Simulation summary

α-cristobalite SiO2(101) surface with 4.9 single silanol groups per nm², band of the O-H stretch of hydrogen-bonded OH bonded to Si (the lower in wavenumber of 2 such; one mode per cell) at the reacting site after the step O-H* + Hf(OiPr)4 → O-Hf(OiPr)3* + iPrOH, 1.6 nm² supercell by r2SCAN+rVV10 (remark: such values missed their lab check in r2SCAN+rVV10; the product may have lower forms) → vibrational frequency in the harmonic approximation 3235 cm^-1, harmonic frequency ω of the deuterated analog (D for H) 2364 cm^-1
Ge(111), with one H on each top Ge atom, etch step Br2(g) → Br (on a further Ge) + Br (on the site's own Ge), with the surface's Ge-Ge and Ge-Ge (the named bond) parted, and Ge-H formed (the first reaction of Br2 near the Ge-Ge back bond of (*Ge)3GeH), 1.25 nm² cell by r2SCAN+rVV10 (remark: this method missed its lab check on barriers; a lower path may exist; another bond may react more easily) → activation energy from the adsorbed state 0.71 eV, barrier height relative to the separated reactants 0.30 eV, reverse barrier 0.81 eV, overall forward barrier (maximum energy rise between any two states in reaction order) 0.71 eV
an extra Pt atom in amorphous Al2O3, charge 0, mean over cells by r2SCAN (remark: not checked against measurements; a learned potential made the glass) → activation barrier for moving 10 Å from the ground-state site 3.28 eV
a-In–Ga–Zn–O with cation ratio In:Ga:Zn = 5:1:3, O vacancy holding one H (charge -1; with two electrons trapped on metals) by r2SCAN (remark: not checked against measurements; a learned potential made the glass; with the core hole its sign may differ; most sites may ionize in a larger cell; most sites are probably less stable than at charge +1) → spread (1σ) of the initial-state O 1s BE shift among 18 sites, each the average over O atoms within 4 Å of the defect, relative to the same atoms in the defect-free structure 0.08 eV